{"compound": "Sr4Cu6AlGa", "space_group": "Fmm2", "system": "at the lattice parameters of Sr4Au6AlGa", "method": "DFT (PBEsol)", "electronic density of states near the Fermi level (within about 0.4 eV) [states/eV per atom]": 0.585}
{"compound": "Ni12Ag3Sn", "space_group": "P4/mmm", "method": "optB88-vdW", "net magnetization [μ_B/atom]": 0.26}